First-principles data

RaSbO₂At (space group Cmcm) was studied in r2SCAN+rVV10, where its cell volume per atom equals 26.6 Å³/atom. Within r2SCAN+rVV10, Ge₃SbSe₆ (space group P2₁/m) is found to have a cell volume per atom of 25.2 Å³/atom. Within r²SCAN, Ga₂NiMn (space group P4/mmm) is found to have a cell volume per atom of 12.9 Å³/atom. AuSr₂F₆ (space group Cmce) was studied in r²SCAN, where its cell volume per atom equals 16.0 Å³/atom. Within r2SCAN+U, Co₂KRb₂F₇ (space group Imm2) is found to have a cell volume per atom of 15.3 Å³/atom. Within r²SCAN, Zn₂FePuH₈ (space group P3̄m1) is found to have a cell volume per atom of 8.2 Å³/atom. Within r²SCAN, ScMn5Pt6 (space group Cmmm) is found to have a cell volume per atom of 15.2 Å³/atom. BaAu4Al8Si (space group P4mm) was studied in r²SCAN, where its cell volume per atom equals 19.3 Å³/atom. Al₃In₈Ba₃ (space group C2/m) was studied in r²SCAN, where its cell volume per atom equals 28.2 Å³/atom. V₂CrFrO₇ (space group P2/c) was studied in r2SCAN+U, where its cell volume per atom equals 13.7 Å³/atom. Within r²SCAN, Ga₃Hf₅B (space group P6₃/mcm) is found to have a cell volume per atom of 17.7 Å³/atom. Within r²SCAN, Sn₂Pd₃Y (space group P6₃/mmc) is found to have a cell volume per atom of 19.3 Å³/atom. Within r²SCAN, LiCu3MnTe4 (space group P-43m) is found to have a cell volume per atom of 24.8 Å³/atom. PuLiCl₅ (space group C2/c) was studied in r2SCAN+rVV10, where its cell volume per atom equals 28.6 Å³/atom. C₇H₆AgI₂NS (space group P2₁/c) was studied in r2SCAN+rVV10, where its cell volume per atom equals 14.9 Å³/atom. PaNaS₃ (space group R3̄) was studied in r2SCAN+rVV10, where its cell volume per atom equals 26.0 Å³/atom. Within r²SCAN, SrRbGe₂ (space group Cmcm) is found to have a cell volume per atom of 33.4 Å³/atom. Within r²SCAN, Ga₅Ag₃ (space group Pmm2) is found to have a cell volume per atom of 17.3 Å³/atom. W6AlGe (space group Pm-3) was studied in r²SCAN, where its cell volume per atom equals 15.3 Å³/atom. Within r2SCAN+rVV10, Cu₂TeCl₂ (space group P1̄) is found to have a cell volume per atom of 21.2 Å³/atom. Al₃Zr₄Y₂N₃ (space group C2/c) was studied in r²SCAN, where its cell volume per atom equals 17.3 Å³/atom. Zr2Co2In (space group Cmmm) was studied in r²SCAN, where its cell volume per atom equals 17.7 Å³/atom. Y₃AsS₂ (space group Immm) was studied in r²SCAN, where its cell volume per atom equals 22.3 Å³/atom. Within r²SCAN, Rh₃SiB (space group P2₁/m) is found to have a cell volume per atom of 12.0 Å³/atom.